Computed values

We ran r2SCAN+rVV10 on the W/o-Hf₀.₅Zr₀.₅O₂/W stack in short circuit ((001)-oriented Pca2_1 film, (110)-oriented metal) (8 cation planes thick, ordered alloy, bcc W strained to fit the film, abrupt single-domain model, polarization counted from cubic fluorite, with Nb in place of the metal of the electrode's first plane at its top interface, polarized away from the top interface, at the interface that the polarization points away from) (remark: not checked against measurements) and found that its N_contacts/A for Hf(film)–Nb(electrode) is 12.6 per nm², its shortest Hf(film)–Nb(electrode) distance is 3.12 angstrom and its average contact length d_avg from hafnium in the film to niobium in the electrode is 3.44 angstrom.